Computed values

- orthorhombic AlIrO4 (Cmmm, No. 65), (100) facet, d_slab = 9.3 Å: DFT (LDA) (remark: doubtful: it includes the strain energy of another functional's geometry) γ_surf 2.8 J/m²
- tetragonal GaPd2MgSr (I-4m2, No. 119), (100) facet, d_slab = 4.2 Å: HISS+SOC (remark: doubtful: it includes the strain energy of another functional's geometry) γ_surf 0.8 J/m²
- rhombohedral Sc2GeS (R-3m, No. 166), (10-10) facet, d_slab = 5.4 Å: DFT-HSE06 (remark: doubtful: it includes the strain energy of another functional's geometry) γ_surf 1.6 J/m²
- orthorhombic Pt8Cr2V (Immm, No. 71), (001) facet, d_slab = 17.3 Å: DFT-r2SCAN γ_surf 2.0 J/m²
- rhombohedral ZrBaP2 (R-3m, No. 166), (11-20) facet, d_slab = 5.9 Å: r2SCAN+SOC (remark: doubtful: it includes the strain energy of another functional's geometry) γ_surf 1.0 J/m²
- rhombohedral AlGaPd6Ba2 (R-3, No. 148), (11-20) facet, d_slab = 13.3 Å: DFT-r2SCAN (remark: doubtful: it includes the strain energy of another functional's geometry) γ_surf 1.1 J/m²
- cubic SnInAg (F-43m, No. 216), (110) facet, d_slab = 11.7 Å: DFT-HSE06 (remark: doubtful: it includes the strain energy of another functional's geometry) γ_surf 0.5 J/m²
- VRu3 (P63/mmc), (10-10) surface, 9.3 Å film: HISS (remark: doubtful: it includes the strain energy of another functional's geometry) γ_surf 2.5 J/m²
- tetragonal Mn5MoV4 (P4/mmm, No. 123), (110) facet, d_slab = 8.1 Å: r2SCAN+rVV10 (remark: doubtful: it includes the strain energy of another functional's geometry) γ_surf 3.7 J/m²
- orthorhombic In4Co2Sc5 (Pbam, No. 55), (100) facet, d_slab = 7.5 Å: DFT (LDA) (remark: doubtful: it includes the strain energy of another functional's geometry) γ_surf 1.4 J/m²
- CaAl2Te4 (P4/nbm), (100) surface, 8.0 Å film: GAM γ_surf 0.1 J/m²
- rhombohedral Cd4S3Te (R3m, No. 160), (11-20) facet, d_slab = 10.6 Å: BLYP+D3 (remark: doubtful: it includes the strain energy of another functional's geometry) γ_surf 0.6 J/m²